{"compound": "bare NiSi(010), in the setting Pnma, whose b is the shortest axis", "system": "surface Ni atom (bonded to 4 Si, and to N of the adsorbate; 0.4 Å above the adsorbate-free surface's top heavy atom) beside reacted N2O (split into N2 (on Ni) and O (on Si)), coverage 0.89 per nm²", "method": "r2SCAN ΔSCF on r2SCAN+rVV10 geometries", "remark": "its lab check passed, but had no case like this; the thin slab distorts; the surface is metastable, as it has a lower form; other products may be lower", "Ni 2p3/2 relative binding energy (substrate line set to zero) [eV]": -0.64, "initial-state term of ΔEB(Ni 2p3/2) relative to the substrate line [eV]": -0.62, "core-hole screening contribution to the Ni 2p3/2 BE shift relative to the substrate signal [eV]": -0.02}